Compound, Case, Functional, Remark, Segregation energy from a substitutional site in bulk Au (negative if bound) (most stable site) [eV]
F at the Au Σ11 (113) symmetric tilt GB with [1-10] tilt axis (fcc), one solute atom per 0.71 nm², r2SCAN, this method missed its lab check, -0.12